Calculations on Ti(CH$_{3}$)Cl$_{3}$ adsorbed on the Ti-precovered Si-terminated C54-TiSi$_{2}$(111) surface (17.6 Ti/nm²) (cell cross-section 1.36 nm^2) with rev-vdW-DF2 (remark: the program warned about an electronic state; it may split as it lands) yield a shortest Ti(adsorbate)–Ti(surface) bond length of 2.69 angstrom, a nearest surface Ti distance from adsorbate C of 2.18 angstrom, a nearest surface Ti distance from adsorbate Cl of 2.46 angstrom, an internal Ti-C bond length of the adsorbate of 2.30 angstrom, a largest C-H bond length inside the adsorbate of 1.12 angstrom and a largest Ti-Cl bond length inside the adsorbate of 2.68 angstrom.